Computed values

- TiZr$_{2}$Hf$_{4}$RbN$_{8}$ [No. 166]: DFT (r2SCAN) area fraction of the dominant facet family in the Wulff shape 73 %, elongation of the Wulff polyhedron 1, Wulff crystal sphericity 0.57
- SnClF$_{3}$ [No. 88]: DFT (r2SCAN) (remark: with most of the surface rearranged) area fraction of the dominant facet family in the Wulff shape 68 %, flatness of the minimum-surface-energy crystal shape 1, elongation of the Wulff polyhedron 1.11, formation energy E$_{f}$ of 5 nm NPs -2.210 eV atom⁻¹
- Re$_{2}$Mo$_{3}$Ba$_{3}$RbCsO$_{20}$ [No. 5]: DFT (r2SCAN) area fraction of the dominant facet family in the Wulff shape 72 %
- Cd2GeI6 [P-3m1]: r²SCAN+D4 area fraction of the dominant facet family in the Wulff shape 44 %, flatness of the minimum-surface-energy crystal shape 2.18, elongation of the Wulff polyhedron 1
- LiNbSiO5 [Cmme]: DFT (PBEsol) area fraction of the dominant facet family in the Wulff shape 59 %
- Fe2CoSn [Cmcm]: DFT (r2SCAN) (remark: 61% if the elements aren't told apart) area fraction of the dominant facet family in the Wulff shape 41 %
- Tl$_{2}$BiO$_{4}$B [No. 2]: DFT (r2SCAN) area fraction of the dominant facet family in the Wulff shape 65 %, flatness of the minimum-surface-energy crystal shape 4.65, elongation of the Wulff polyhedron 1.25, formation energy E$_{f}$ of 5 nm NPs -1.466 eV atom⁻¹
- SnB4O7 [Cc]: DFT (r2SCAN) area fraction of the dominant facet family in the Wulff shape 56 %
- Cs2RbCuWSeS4 [P21/m]: r²SCAN+rVV10 area fraction of the dominant facet family in the Wulff shape 22 %, flatness of the minimum-surface-energy crystal shape 1.2, Wulff crystal sphericity 0.91, formation energy E$_{f}$ of 5 nm NPs -0.989 eV atom⁻¹
- CuRhSm$_{2}$ [No. 11]: DFT (r2SCAN) (remark: 39% if the elements aren't told apart) area fraction of the dominant facet family in the Wulff shape 23 %
- VLi$_{2}$NaSi$_{4}$O$_{12}$ [No. 2]: DFT (r2SCAN) area fraction of the dominant facet family in the Wulff shape 81 %
- BaTi8Sn7O24 [R3]: DFT (r2SCAN) area fraction of the dominant facet family in the Wulff shape 74 %, elongation of the Wulff polyhedron 1, formation energy E$_{f}$ of 5 nm NPs -2.587 eV atom⁻¹
- RbHf3N4 [P-6m2]: DFT (r2SCAN) area fraction of the dominant facet family in the Wulff shape 63 %, elongation of the Wulff polyhedron 1, Wulff crystal sphericity 0.71
- chalcopyrite SnCdAs$_{2}$: r²SCAN+rVV10 (remark: 41% if the elements aren't told apart) area fraction of the dominant facet family in the Wulff shape 28 %
- Hf$_{10}$InLa$_{6}$Se$_{6}$S$_{20}$ [No. 12]: DFT (r2SCAN) area fraction of the dominant facet family in the Wulff shape 86 %, flatness of the minimum-surface-energy crystal shape 10.20, elongation of the Wulff polyhedron 1.18
- Hf$_{2}$Al$_{2}$RbN$_{5}$ [No. 164]: r²SCAN+rVV10 area fraction of the dominant facet family in the Wulff shape 55 %, elongation of the Wulff polyhedron 1, Wulff crystal sphericity 0.76, formation energy E$_{f}$ of 5 nm NPs -1.405 eV atom⁻¹